Simulation summary

r²SCAN predicts that the (11-1) monoclinic Ti₂Ta₂O₉ surface in #15 has a surface formation energy of 1.08 J m⁻². r2SCAN+rVV10 predicts that orthorhombic RbKLa₂S₄ in #62 has a volume of 29.6 A^3/atom. r2SCAN+rVV10 predicts that PbHg10TcTe4S8 in P1 has an elastic shear modulus of 10 GPa and an E of 27 GPa. r²SCAN gives Mg13Al16 in I-43m an elastic shear modulus of 17 GPa and an E of 45 GPa. a search for hops corrected in HSE06 (with a learned potential, which alone relaxed some or all structures) predicts that rhombohedral Ca₃MoO₆ in #167 (ion: Li, by: interstitial, directions: 1) has a HSE06 diffusion barrier for interstitial lithium along the most favourable path of 2.19 eV. r²SCAN gives tetragonal CaUB₄C₄ in #128 a ρ of 5.79 g/cm3, an E_compound − E_competing phases of 37 meV per atom, an atomization energy per atom of 6.66 eV/atom and a DOS at the Fermi level of 0.11 per eV per atom. r2SCAN, for its lowest face gives trigonal Li₂Pt₂Ti₂O₉ in #165 a surface energy of 0.35 J m⁻² and a surface IP of 5.78 eV. r²SCAN predicts that the dilute limit of Hf doping in orthorhombic RuB₂ in #59 has an E_sol(Hf_Ru) of -0.78 eV, a Ru-site substitutional solution enthalpy of Hf at solute saturation of 2.43 eV, a volume change per Hf atom substituting for Ru of 4.9 Å3 and a Hf–vacancy binding energy for Hf on the Ru site of 0.14 eV. r²SCAN gives the (150) orthorhombic Ti₃IrO surface in #63 a surface formation energy of 2.09 J m⁻². r2SCAN+rVV10 gives monoclinic Ge₃O₅(OH)₂ in #5 a ρ of 5.36 g/cm3, an E_compound − E_competing phases of 34 meV per atom and an atomization energy per atom of 4.73 eV/atom. r2SCAN+rVV10 predicts that the (10-11) surface of Rh2Ge3Te3 in R-3 has a work function Φ of 4.74 eV. r²SCAN gives tetragonal Y₂O₂Te in #139 a calculated E_gap of 1.44 eV.